HSEsol gives triclinic Ba15 Sn8 Sr1 Te24 (P1) a mean atomic volume of 39 Å³/atom.